Simulation summary

Formula & Theory & Remark & Site-to-site standard deviation of the effective correlation energy U at void-adjacent sites [eV] \\
\hline
interstitial O2 molecule in a-InZnO with In:Zn = 1:5 & DD-PBE0 & a learned potential made the glass; not checked against measurements, and a related check on crystals missed & 0.60 \\
interstitial O2 molecule in a-GaZnO with Ga:Zn = 2:1 & r2SCAN meta-GGA & a learned potential made the glass; not checked against measurements, and a related check on crystals missed & 0.37 \\